Simulation summary

GeF4 (I4/mmm), temperature: 300
functional: r²SCAN+rVV10
lattice thermal conductivity along c at 300 K by the Boltzmann equation in r2SCAN: 1.50 W/(m K)